## NbMo₃SSe₇ (No. 156)
rVV10 results
average DOS within approximately ±0.4 eV of the Fermi level: 0.233 states/eV per atom